Formula, Symmetry, System, Method, Remark, Result
CaAg, Cmcm, -, TASK, not checked against measurements, "ρλ along the a axis at constant λ 17.4 ×10⁻¹⁶ Ω m²; resistivity–mean free path product for transport along b, constant-λ approximation 15.6 ×10⁻¹⁶ Ω m²; (ρ₀λ)_c, constant mean free path 10.3 ×10⁻¹⁶ Ω m²; ρλ averaged over directions at constant λ 13.7 ×10⁻¹⁶ Ω m²"
ZrNiSi, #62, "r²SCAN meta-GGA geometry, axes labelled c, a, b from longest to shortest", DFT-PBEsol, -, "ρλ along the a axis at constant λ 101 ×10⁻¹⁶ Ω m²; resistivity–mean free path product for transport along b, constant-λ approximation 69.7 ×10⁻¹⁶ Ω m²; (ρ₀λ)_c, constant mean free path 75.0 ×10⁻¹⁶ Ω m²; product of bulk resistivity and electron mean free path ρ_0λ (constant λ, conductivity averaged over directions) 79.9 ×10⁻¹⁶ Ω m²"
Mg2Ga, P-62c, r2SCAN structure, r²SCAN + spin-orbit coupling, -, "ρλ along the a axis at constant λ 25.4 ×10⁻¹⁶ Ω m²; (ρ₀λ)_c, constant mean free path 14.9 ×10⁻¹⁶ Ω m²; product of bulk resistivity and electron mean free path ρ_0λ (constant λ, conductivity averaged over directions) 20.6 ×10⁻¹⁶ Ω m²"
ZrGe2, #63, "r²SCAN geometry, c < a < b setting", DFT-PBEsol, -, "ρλ along the a axis at constant λ 19.9 ×10⁻¹⁶ Ω m²; resistivity–mean free path product for transport along b, constant-λ approximation 54.7 ×10⁻¹⁶ Ω m²; (ρ₀λ)_c, constant mean free path 19.1 ×10⁻¹⁶ Ω m²; product of bulk resistivity and electron mean free path ρ_0λ (constant λ, conductivity averaged over directions) 24.8 ×10⁻¹⁶ Ω m²"
AuCu3-type YSn3, -, -, RPBE, not checked against measurements; the phonons aren't converged, ρλ at constant λ 9.60 ×10⁻¹⁶ Ω m²
LiMg2Ga, #225, geometry optimized at the r²SCAN level, DFT-PBEsol, -, ρλ at constant λ 19.1 ×10⁻¹⁶ Ω m²
Ca2Rh5B4, #69, r2SCAN-optimized geometry with lattice parameters a < b < c, DFT-PBEsol, -, "ρλ along the a axis at constant λ 17.9 ×10⁻¹⁶ Ω m²; resistivity–mean free path product for transport along b, constant-λ approximation 19.4 ×10⁻¹⁶ Ω m²; (ρ₀λ)_c, constant mean free path 16.8 ×10⁻¹⁶ Ω m²; product of bulk resistivity and electron mean free path ρ_0λ (constant λ, conductivity averaged over directions) 17.9 ×10⁻¹⁶ Ω m²"
LuPdAl, P-62m, -, RPBE, not checked against measurements; the phonons aren't converged; the lattice has imaginary phonons at 295 K in one or more functionals, "ρλ along the a axis at constant λ 19.2 ×10⁻¹⁶ Ω m²; (ρ₀λ)_c, constant mean free path 7.92 ×10⁻¹⁶ Ω m²; ρλ averaged over directions at constant λ 13.0 ×10⁻¹⁶ Ω m²"
Ba2Cu3P4, #72, "r²SCAN geometry, c < a < b setting", r²SCAN + spin-orbit coupling, -, "ρλ along the a axis at constant λ 23.6 ×10⁻¹⁶ Ω m²; resistivity–mean free path product for transport along b, constant-λ approximation 39.4 ×10⁻¹⁶ Ω m²; (ρ₀λ)_c, constant mean free path 29.1 ×10⁻¹⁶ Ω m²; product of bulk resistivity and electron mean free path ρ_0λ (constant λ, conductivity averaged over directions) 29.4 ×10⁻¹⁶ Ω m²"
BaCd2, #74, r2SCAN-optimized geometry with lattice parameters a < b < c, DFT-r2SCAN, -, "ρλ along the a axis at constant λ 25.6 ×10⁻¹⁶ Ω m²; resistivity–mean free path product for transport along b, constant-λ approximation 32.8 ×10⁻¹⁶ Ω m²; (ρ₀λ)_c, constant mean free path 31.9 ×10⁻¹⁶ Ω m²; product of bulk resistivity and electron mean free path ρ_0λ (constant λ, conductivity averaged over directions) 29.7 ×10⁻¹⁶ Ω m²"
BaPd5, #191, geometry optimized at the r²SCAN level, DFT-HSE06, -, "ρλ along the a axis at constant λ 16.3 ×10⁻¹⁶ Ω m²; (ρ₀λ)_c, constant mean free path 8.63 ×10⁻¹⁶ Ω m²; product of bulk resistivity and electron mean free path ρ_0λ (constant λ, conductivity averaged over directions) 12.6 ×10⁻¹⁶ Ω m²"
TaIr, #51, "r²SCAN geometry, b < c < a setting", r²SCAN + spin-orbit coupling, -, "ρλ along the a axis at constant λ 14.8 ×10⁻¹⁶ Ω m²; resistivity–mean free path product for transport along b, constant-λ approximation 6.45 ×10⁻¹⁶ Ω m²; (ρ₀λ)_c, constant mean free path 10.6 ×10⁻¹⁶ Ω m²; product of bulk resistivity and electron mean free path ρ_0λ (constant λ, conductivity averaged over directions) 9.45 ×10⁻¹⁶ Ω m²"
Lu5Pb3, #193, geometry optimized at the r²SCAN level, LAK, -, "ρλ along the a axis at constant λ 48.7 ×10⁻¹⁶ Ω m²; (ρ₀λ)_c, constant mean free path 31.0 ×10⁻¹⁶ Ω m²; product of bulk resistivity and electron mean free path ρ_0λ (constant λ, conductivity averaged over directions) 40.9 ×10⁻¹⁶ Ω m²"
Sc2Os5B4, #55, "r²SCAN geometry, c < a < b setting", DFT-PBEsol, -, "ρλ along the a axis at constant λ 74.0 ×10⁻¹⁶ Ω m²; resistivity–mean free path product for transport along b, constant-λ approximation 32.3 ×10⁻¹⁶ Ω m²; (ρ₀λ)_c, constant mean free path 44.6 ×10⁻¹⁶ Ω m²; product of bulk resistivity and electron mean free path ρ_0λ (constant λ, conductivity averaged over directions) 44.9 ×10⁻¹⁶ Ω m²"
YCoC2, #38, r2SCAN-optimized geometry with lattice parameters a < b < c, DFT-r2SCAN, -, "ρλ along the a axis at constant λ 21.2 ×10⁻¹⁶ Ω m²; resistivity–mean free path product for transport along b, constant-λ approximation 32.9 ×10⁻¹⁶ Ω m²; (ρ₀λ)_c, constant mean free path 33.5 ×10⁻¹⁶ Ω m²; product of bulk resistivity and electron mean free path ρ_0λ (constant λ, conductivity averaged over directions) 28.0 ×10⁻¹⁶ Ω m²"
ZrAu3, #59, cell chosen so that a < b, DFT-r2SCAN, not checked against measurements, "ρλ along the a axis at constant λ 17.1 ×10⁻¹⁶ Ω m²; resistivity–mean free path product for transport along b, constant-λ approximation 9.34 ×10⁻¹⁶ Ω m²; (ρ₀λ)_c, constant mean free path 20.0 ×10⁻¹⁶ Ω m²; ρλ averaged over directions at constant λ 13.9 ×10⁻¹⁶ Ω m²"
Ni2GeP, Pbcm, "r2SCAN structure, axes c < b < a", DFT-r2SCAN, -, "ρλ along the a axis at constant λ 12.6 ×10⁻¹⁶ Ω m²; resistivity–mean free path product for transport along b, constant-λ approximation 9.29 ×10⁻¹⁶ Ω m²; (ρ₀λ)_c, constant mean free path 9.68 ×10⁻¹⁶ Ω m²; product of bulk resistivity and electron mean free path ρ_0λ (constant λ, conductivity averaged over directions) 10.3 ×10⁻¹⁶ Ω m²"
bcc Sr, -, geometry optimized at the r²SCAN level, DFT-r2SCAN, -, ρλ at constant λ 25.8 ×10⁻¹⁶ Ω m²
ZrOsSi, #62, "r²SCAN meta-GGA geometry, axes labelled c, a, b from longest to shortest", DFT-PBEsol, "it has a gap, or nearly one, in some functional, so may be no metal", "ρλ along the a axis at constant λ 73.6 ×10⁻¹⁶ Ω m²; resistivity–mean free path product for transport along b, constant-λ approximation 69.5 ×10⁻¹⁶ Ω m²; (ρ₀λ)_c, constant mean free path 75.2 ×10⁻¹⁶ Ω m²; product of bulk resistivity and electron mean free path ρ_0λ (constant λ, conductivity averaged over directions) 72.7 ×10⁻¹⁶ Ω m²"
LaIr5, #191, geometry optimized at the r²SCAN level, DFT-r2SCAN, -, "ρλ along the a axis at constant λ 9.34 ×10⁻¹⁶ Ω m²; (ρ₀λ)_c, constant mean free path 5.58 ×10⁻¹⁶ Ω m²; product of bulk resistivity and electron mean free path ρ_0λ (constant λ, conductivity averaged over directions) 7.63 ×10⁻¹⁶ Ω m²"
filled β-Mn-type Mo3Ni2N, -, geometry optimized at the r²SCAN level, LAK, -, ρλ at constant λ 42.9 ×10⁻¹⁶ Ω m²
La3Ni4Ga2, #12, "r²SCAN geometry, b < c < a setting", r²SCAN + spin-orbit coupling, -, "product of bulk resistivity and electron mean free path ρ_0λ (constant λ, conductivity averaged over directions) 18.6 ×10⁻¹⁶ Ω m²"
D022 NbPd3, I4/mmm, -, LAK, not checked against measurements, "ρλ along the a axis at constant λ 11.3 ×10⁻¹⁶ Ω m²; (ρ₀λ)_c, constant mean free path 20.6 ×10⁻¹⁶ Ω m²; ρλ averaged over directions at constant λ 13.3 ×10⁻¹⁶ Ω m²"
ScPtGa, Pnma, "r2SCAN structure, axes b < a < c", r²SCAN + spin-orbit coupling, -, "ρλ along the a axis at constant λ 10.1 ×10⁻¹⁶ Ω m²; resistivity–mean free path product for transport along b, constant-λ approximation 14.6 ×10⁻¹⁶ Ω m²; (ρ₀λ)_c, constant mean free path 27.4 ×10⁻¹⁶ Ω m²; product of bulk resistivity and electron mean free path ρ_0λ (constant λ, conductivity averaged over directions) 14.7 ×10⁻¹⁶ Ω m²"
Pd5InAs, #123, geometry optimized at the r²SCAN level, DFT-r2SCAN, -, "ρλ along the a axis at constant λ 37.9 ×10⁻¹⁶ Ω m²; (ρ₀λ)_c, constant mean free path 25.3 ×10⁻¹⁶ Ω m²; product of bulk resistivity and electron mean free path ρ_0λ (constant λ, conductivity averaged over directions) 32.5 ×10⁻¹⁶ Ω m²"
TaNiB2, #62, "r²SCAN meta-GGA geometry, axes labelled c, a, b from longest to shortest", DFT-r2SCAN, -, "ρλ along the a axis at constant λ 14.9 ×10⁻¹⁶ Ω m²; resistivity–mean free path product for transport along b, constant-λ approximation 20.9 ×10⁻¹⁶ Ω m²; (ρ₀λ)_c, constant mean free path 52.4 ×10⁻¹⁶ Ω m²; product of bulk resistivity and electron mean free path ρ_0λ (constant λ, conductivity averaged over directions) 22.4 ×10⁻¹⁶ Ω m²"
W2B, I4/mcm, r2SCAN structure, DFT-r2SCAN, the lattice has imaginary phonons at 295 K in one or more functionals, "ρλ along the a axis at constant λ 9.03 ×10⁻¹⁶ Ω m²; (ρ₀λ)_c, constant mean free path 7.39 ×10⁻¹⁶ Ω m²; product of bulk resistivity and electron mean free path ρ_0λ (constant λ, conductivity averaged over directions) 8.41 ×10⁻¹⁶ Ω m²"
CaAuGa, Pnma, "r2SCAN structure, axes b < a < c", r²SCAN + spin-orbit coupling, -, "ρλ along the a axis at constant λ 30.2 ×10⁻¹⁶ Ω m²; resistivity–mean free path product for transport along b, constant-λ approximation 16.4 ×10⁻¹⁶ Ω m²; (ρ₀λ)_c, constant mean free path 18.5 ×10⁻¹⁶ Ω m²; product of bulk resistivity and electron mean free path ρ_0λ (constant λ, conductivity averaged over directions) 20.3 ×10⁻¹⁶ Ω m²"
MoSn2, P6222, r2SCAN structure, LAK, -, "ρλ along the a axis at constant λ 22.9 ×10⁻¹⁶ Ω m²; (ρ₀λ)_c, constant mean free path 76.5 ×10⁻¹⁶ Ω m²; product of bulk resistivity and electron mean free path ρ_0λ (constant λ, conductivity averaged over directions) 29.8 ×10⁻¹⁶ Ω m²"
HfV2H4, #88, geometry optimized at the r²SCAN level, r²SCAN + spin-orbit coupling, -, "ρλ along the a axis at constant λ 13.2 ×10⁻¹⁶ Ω m²; (ρ₀λ)_c, constant mean free path 18.3 ×10⁻¹⁶ Ω m²; product of bulk resistivity and electron mean free path ρ_0λ (constant λ, conductivity averaged over directions) 14.6 ×10⁻¹⁶ Ω m²"
ZrCuSiP, #129, geometry optimized at the r²SCAN level, DFT-PBEsol, -, "ρλ along the a axis at constant λ 26.2 ×10⁻¹⁶ Ω m²; (ρ₀λ)_c, constant mean free path 51.5 ×10⁻¹⁶ Ω m²; product of bulk resistivity and electron mean free path ρ_0λ (constant λ, conductivity averaged over directions) 31.3 ×10⁻¹⁶ Ω m²"
LaIn3, #221, geometry optimized at the r²SCAN level, DFT-PBEsol, -, ρλ at constant λ 12.4 ×10⁻¹⁶ Ω m²